Computed values

DFT-r2SCAN run on IrSi [Pnma], free-standing 1.26 nm thick (001) film, 16 atomic layers, both faces Si-terminated and cut 0.89 Å above the next Ir layer finished: relaxed interlayer spacing d_1,2 (layers numbered from the top) = 0.790 Å, relaxed interlayer spacing d_2,3 (layers numbered from the top) = 0.445 Å, relaxed interlayer spacing d_3,4 (layers numbered from the top) = 0.941 Å
DFT-r2SCAN run on W2N [I41/amd], free-standing 1.13 nm thick (101) film, 18 atomic layers, both faces W-terminated and cut 0.94 Å above the next N/W layer (remark: magnetic here, unlike the bulk, perhaps spuriously) finished: relaxed interlayer spacing d_1,2 (layers numbered from the top) = 0.690 Å, relaxed d_2,3 (top layer = 1, negative for inverted layer order) = -0.112 Å, relaxed interlayer spacing d_3,4 (layers numbered from the top) = 1.092 Å
DFT-r2SCAN run on cubic Al2Sc [Fd-3m], freestanding 0.5-nm-thick (100)-oriented thin film, 5 atomic planes, top and bottom surfaces terminated by aluminum finished: relaxed interlayer spacing d_1,2 (layers numbered from the top) = 0.989 Å, relaxed interlayer spacing d_2,3 (layers numbered from the top) = 0.869 Å, relaxed interlayer spacing d_3,4 (layers numbered from the top) = 0.869 Å